DFT results

a regular Si-N bond near the interface of nitrided SiO2 on the polar faces of 4H-SiC, 0.3 Å into the amorphous SiO2 from interface 1, the Si face, (0001), of 4H-SiC against nitrided SiO2, total charge 0, reaction: Si-N + NH3 → Si-NH2 + H-N by DFT-HSE06 (remark: one path at one site in one model; more than one step, with one saddle converged; not checked against measurements) => ETS relative to neutral site + NH3(g) 3.35 eV